Within r2SCAN, tetragonal tungsten bronze Ta<sub>5</sub>Ba<sub>3</sub>O<sub>15</sub> is found to have a crystal density of 8.13 g/cc, a signed distance to the hull of all other phases (positive above) of -4 meV per atom, an E<sub>coh</sub> of 7.11 eV atom⁻¹ and a density of states at the Fermi level of 0.10 per eV per atom. Within r2SCAN, Mg2Hg (space group I4/mmm) is found to have a crystal density of 6.65 g/cc, a signed distance to the hull of all other phases (positive above) of 63 meV per atom, an E<sub>coh</sub> of 1.46 eV atom⁻¹ and a density of states at the Fermi level of 0.24 per eV per atom. VTi<sub>2</sub>ScB<sub>8</sub> (space group Fmmm, No. 69) was studied in r2SCAN, where its crystal density equals 4.46 g/cc, its signed distance to the hull of all other phases (positive above) equals 22 meV per atom, its E<sub>coh</sub> equals 6.59 eV atom⁻¹ and its density of states at the Fermi level equals 0.16 per eV per atom. DyHfN2I (space group P3m1) was studied in r2SCAN, where its crystal density equals 8.60 g/cc and its signed distance to the hull of all other phases (positive above) equals 98 meV per atom. Within SCAN, Sn<sub>2</sub>LaCaSiP<sub>3</sub>S<sub>12</sub> (space group P1, No. 1) is found to have a crystal density of 3.31 g/cc. Within r2SCAN, RuWB<sub>6</sub> (space group Imm2, No. 44) is found to have a crystal density of 8.58 g/cc, a signed distance to the hull of all other phases (positive above) of 13 meV per atom, an E<sub>coh</sub> of 6.69 eV atom⁻¹ and a density of states at the Fermi level of 0.19 per eV per atom. Within r2SCAN, AlCu<sub>5</sub>Ni<sub>2</sub> (space group P4/mmm, No. 123) is found to have a crystal density of 8.42 g/cc, a signed distance to the hull of all other phases (positive above) of 39 meV per atom, an E<sub>coh</sub> of 4.20 eV atom⁻¹ and a density of states at the Fermi level of 0.28 per eV per atom. Within revTPSS, Pb<sub>2</sub>ScSbO<sub>6</sub> (lead scandium antimonate) (space group R3, No. 146) is found to have a crystal density of 6.68 g/cc. Ba<sub>3</sub>As (space group C2/m, No. 12) was studied in r2SCAN+rVV10, where its crystal density equals 3.68 g/cc, its signed distance to the hull of all other phases (positive above) equals 57 meV per atom, its E<sub>coh</sub> equals 3.24 eV atom⁻¹ and its density of states at the Fermi level equals 0.28 per eV per atom. PdNi<sub>7</sub> (space group Fm-3m, No. 225) was studied in r2SCAN, where its crystal density equals 9.60 g/cc, its signed distance to the hull of all other phases (positive above) equals 41 meV per atom, its E<sub>coh</sub> equals 4.55 eV atom⁻¹ and its density of states at the Fermi level equals 1.27 per eV per atom. Within r2SCAN, LaYTi2O5S2 (space group P4/nmm) is found to have a crystal density of 4.55 g/cc, a signed distance to the hull of all other phases (positive above) of 9 meV per atom and an E<sub>coh</sub> of 6.60 eV atom⁻¹. Ta<sub>2</sub>Bi<sub>4</sub>SrO<sub>11</sub>Te (space group Pmc2<sub>1</sub>, No. 26) was studied in revTPSS, where its crystal density equals 9.00 g/cc.